Computed values

Within r²SCAN ΔSCF on r²SCAN+rVV10 geometries, a B atom (in BCl2; bonded to 2 Cl, and to Si of the surface) of reacted BCl3 (split into BCl2 (on Si) and Cl (on Si)) on clean Si(111) 2×2, adatom/rest-atom reconstructed (0.65 nm⁻² coverage) (remark: not checked against measurements; the real surface's full reconstruction is left out; other products may be lower; less sure, as electrons probably drifted into a level that the hole pulls down) is found to have a boron 1s core-electron binding energy shift (ΔCEBE) from B bonded to 3 Cl in gaseous BCl3 of -4.25 eV and a screening term in ΔEB(B 1s) relative to B bound to 3 Cl in BCl3(g) of -2.94 eV.

A Si_{B}-Va_{N} pair in h-BN (at the measured lattice, charge +2, atom: B with 2 N at 1.39 to 1.40 Å, 1.5 Å from the defect) was studied in HSE06 ΔSCF on r²SCAN geometries (remark: such values missed their lab check, which had only other elements), where its change in boron 1s binding energy from its perfect-crystal value equals 2.69 eV.